Calculated properties

## film of PdCoO2(01-12) on Ti2O(01-11)
r2SCAN+rVV10 results
work per unit area to separate the interface into two free surfaces: 3.46 J/m²
shortest interatomic distance across the interface: 1.89 Å
ΔΦ (PdCoO2 relative to Ti2O): 1.56 eV

## film of orthorhombic CaSnO3(001) on CuGaSe2(110), fit 2
r2SCAN+rVV10 results
work per unit area to separate the interface into two free surfaces: 1.12 J/m²
shortest interatomic distance across the interface: 1.90 Å
dipole potential step across the interface: -0.890 eV

## P4/mmm TiAlN2(001) [rock salt (100)] on Fm-3m Co2MnSi(111)
r2SCAN+rVV10 results
work per unit area to separate the interface into two free surfaces: 3.70 J/m²
shortest interatomic distance across the interface: 1.98 Å
ΔΦ (TiAlN2 relative to Co2MnSi): -2.33 eV

## Pnma NdRhO3(100) on I-42d CuGaSe2(110)
r2SCAN+rVV10 results
work per unit area to separate the interface into two free surfaces: 1.60 J/m²
shortest interatomic distance across the interface: 1.88 Å
dipole potential step across the interface: -0.357 eV

## Cu(001) in contact with Al-terminated 211 MAX-structured V2AlC(0001)
r2SCAN+rVV10 results
reversible work per unit area to separate the interface into two free surfaces: 3.70 J/m²
min(W_sep, 2γ_metal): 3.70 J/m²
Young's contact angle: 33.7 deg
interface spacing: 1.98 Å

## film of MoSi2(001) on Al4SiC4(10-10)
r2SCAN+rVV10 results
remark: this method failed a lab check: work of separation
work per unit area to separate the interface into two free surfaces: 2.41 J/m²

## film of hexagonal CdSe(0001)A on Ca2AsI(0001)
r2SCAN+rVV10 results
work per unit area to separate the interface into two free surfaces: 0.683 J/m²
shortest interatomic distance across the interface: 2.83 Å
dipole potential step across the interface: -0.412 eV

## film of Ta4N5(001) on NaF(100), fit 2
r2SCAN+rVV10 results
remark: this method failed a lab check: work of separation
work per unit area to separate the interface into two free surfaces: 1.35 J/m²

## Ir(001) in contact with HfO2(001) (baddeleyite type)
r2SCAN+rVV10 results
remark: this method failed a lab check: a work of adhesion's change between two substrates
reversible work per unit area to separate the interface into two free surfaces: 2.08 J/m²
min(W_sep, 2γ_metal): 2.08 J/m²
Young's contact angle: 115 deg

## film of Ir(111) on tetragonal GeO2(100)
r2SCAN+rVV10 results
remark: this method failed a lab check: work of separation
work per unit area to separate the interface into two free surfaces: 1.23 J/m²

## P63/mmc Ru(0001) on P6/mmm TiB2(0001)
r2SCAN+rVV10 results
work per unit area to separate the interface into two free surfaces: 5.88 J/m²
shortest interatomic distance across the interface: 2.45 Å
ΔΦ (Ru relative to TiB2): 0.354 eV

## film of K(110) on Pt5Se4(001)
r2SCAN+rVV10 results
work per unit area to separate the interface into two free surfaces: 1.40 J/m²
shortest interatomic distance across the interface: 3.15 Å
ΔΦ (K relative to Pt5Se4): -2.95 eV

## R-3m KLaO2(10-14) on Fm-3m BaF2(110), fit 3
r2SCAN+rVV10 results
work per unit area to separate the interface into two free surfaces: 0.478 J/m²
shortest interatomic distance across the interface: 2.73 Å
dipole potential step across the interface: 0.0498 eV

## film of BeTe(110) on GaP(110)
r2SCAN+rVV10 results
work per unit area to separate the interface into two free surfaces: 1.63 J/m²
shortest interatomic distance across the interface: 2.13 Å
dipole potential step across the interface: -0.173 eV

## film of NaCl(100) on GdScO3(001), fit 2
r2SCAN+rVV10 results
work per unit area to separate the interface into two free surfaces: 0.605 J/m²
shortest interatomic distance across the interface: 2.29 Å
dipole potential step across the interface: -1.02 eV

## film of PbF2(110) on SnF3(110), fit 2
r2SCAN+rVV10 results
work per unit area to separate the interface into two free surfaces: 0.653 J/m²
shortest interatomic distance across the interface: 2.11 Å
dipole potential step across the interface: -1.69 eV

## F-43m CuCl(110) on Ia-3 Y2O3(110)
r2SCAN+rVV10 results
work per unit area to separate the interface into two free surfaces: 1.14 J/m²
shortest interatomic distance across the interface: 1.86 Å
dipole potential step across the interface: 2.39 eV

## film of AlN(10-10) on Te(10-10)
r2SCAN+rVV10 results
work per unit area to separate the interface into two free surfaces: 0.729 J/m²
shortest interatomic distance across the interface: 2.07 Å
dipole potential step across the interface: 0.172 eV

## film of Pt3Te4(0001) on KH(100)
r2SCAN+rVV10 results
remark: this method failed a lab check: work of separation
work per unit area to separate the interface into two free surfaces: 0.273 J/m²

## film of CdP2(100) on MnSe(100)
r2SCAN+rVV10 results
work per unit area to separate the interface into two free surfaces: 0.670 J/m²
shortest interatomic distance across the interface: 2.63 Å
dipole potential step across the interface: -0.149 eV

## P42/mnm SnO2(101) on C2/c SrGa4O7(100)
r2SCAN+rVV10 results
work per unit area to separate the interface into two free surfaces: 2.32 J/m²
shortest interatomic distance across the interface: 1.85 Å
dipole potential step across the interface: -0.389 eV

## film of SrS(100) on SrCN2(01-12)
r2SCAN+rVV10 results
work per unit area to separate the interface into two free surfaces: 0.531 J/m²
shortest interatomic distance across the interface: 2.68 Å
dipole potential step across the interface: 0.318 eV

## film of SiO2(001) [P4_12_12] on Si2CN4(100), fit 2
r2SCAN+rVV10 results
work per unit area to separate the interface into two free surfaces: 1.37 J/m²
shortest interatomic distance across the interface: 1.62 Å
dipole potential step across the interface: -0.0317 eV

## film of LaS(100) on Ni3B(010)
r2SCAN+rVV10 results
work per unit area to separate the interface into two free surfaces: 3.11 J/m²
shortest interatomic distance across the interface: 2.16 Å
ΔΦ (LaS relative to Ni3B): -2.36 eV